Calculations on the (10-12) facet of LaHf<sub>2</sub>N<sub>3</sub> in P-3m1 with DFT (r2SCAN) yield a surface energy of 1.40 J m-2.
Calculations on the (10-11) facet of NaBiSe<sub>2</sub> in R-3m with DFT (r2SCAN) yield a surface energy of 0.38 J m-2.
With DFT (r2SCAN), we obtain for the (1 1 0) facet of Ce<sub>2</sub>Nd<sub>2</sub>O<sub>7</sub> in Fd-3m a surface energy of 0.94 J m-2.
With r2SCAN+rVV10, we obtain for the (1 0 2) facet of Sc<sub>5</sub>Ga<sub>3</sub> in I4/mcm a surface energy of 1.50 J m-2.
Calculations on the (0 0 1) facet of Sr<sub>3</sub>Bi<sub>5</sub> in Fdd2 with DFT (r2SCAN) (remark: perhaps lowered by a distortion) yield a surface energy of 0.36 J m-2.
Calculations on the (103) surface of HgIn2Te4 in I-42m with r2SCAN+rVV10 yield a surface energy of 0.40 J m-2.
With r2SCAN+rVV10, we obtain for the (1 0 3) facet of YZnAsO in P4/nmm (remark: may be polar) a surface energy of 1.12 J m-2.
With DFT (r2SCAN), we obtain for the (2 2 -1) facet of ZnBe<sub>2</sub>Te<sub>3</sub> in Cc a surface energy of 0.53 J m-2.
Calculations on the (011) surface of Ba3BiAs4 in Immm with r2SCAN+rVV10 yield a surface energy of 0.54 J m-2.
With DFT (r2SCAN), we obtain for the (0 3 1) facet of NiSi<sub>2</sub>P<sub>3</sub> in Imm2 (no spin) a surface energy of 0.96 J m-2.
Calculations on the (1 0 0) facet of MgPtIn in Pnma with r2SCAN+rVV10 yield a surface energy of 1.15 J m-2.
With DFT (r2SCAN), we obtain for the (3 1 0) facet of La<sub>3</sub>SbI<sub>3</sub> in I4<sub>1</sub>32 a surface energy of 0.38 J m-2.
Calculations on the (331) surface of ScRh2Cd in Fm-3m with DFT (r2SCAN) yield a surface energy of 1.75 J m-2.
Calculations on the (110) surface of Be2GeSiN4 in I-4 with DFT (r2SCAN) yield a surface energy of 2.51 J m-2.
With DFT (r2SCAN), we obtain for the (1 1 1) facet of rock-salt manganese(II) telluride a surface energy of 0.32 J m-2.
Calculations on the (1 1 2) facet of TbNiGa<sub>4</sub> in Cmcm (no spin) with DFT (r2SCAN) yield a surface energy of 1.09 J m-2.